Simulation summary

At the r2SCAN+rVV10//rev-vdW-DF2 level, the reaction CF2* → CF* + F* on Ru(0001) (remark: not checked against measurements) shows a reaction energy at infinite separation of the adsorbed species of -1.41 eV.